Calculated properties

hydrogen interstitial (H_i) in a-In-Ga-Zn-O with In:Ga:Zn = 5:1:3, site mean by HSE (remark: a learned potential made the glass; not checked against measurements) → lowest single-hop barrier for proton transfer to another O, charge +1 0.74 eV
ion-pair process e⁻ + InCl$_3$(OH$_2$) → [InCl$_3$]⁻ + [H$_2$O]⁺ + e⁻ (gas phase) by B2GP-PLYP-D3(BJ)//ωB97X-D3(BJ) (remark: not checked against measurements) → minimum energy thermochemically required for the reaction at 0 K 10.84 eV
the reaction Si(CH3)(OCH(CH2N(CH3)2)(CH3))* → dmap* + SiCH3* on Ni(111), dmap: 1-dimethylamino-2-propoxide by RPBE//rev-vdW-DF2 → activation energy (E$_a$) relative to the adsorbed reactant state 1.01 eV
Cu (Fm$\bar{3}$m, cubic), A-type step on the (111) surface, obtained from the unreconstructed stepped (557) surface with single-layer steps and 12.4 Å terraces by LDA on rescaled PBEsol geometries (remark: such dipoles came out smaller than the few measured ones) → step-induced dipole moment μ per edge repeat (μ > 0 lowers the work function) 0.122 D